Calculated properties

When a sheet of InGa3Se3S is calculated with HSEsol, the ionisation energy is 6.49 eV.
When tetragonal Hf4Fe2PdPtSb4 in I-4 is calculated with r2SCAN meta-GGA, the ΘD (elastic) is 313.6 K.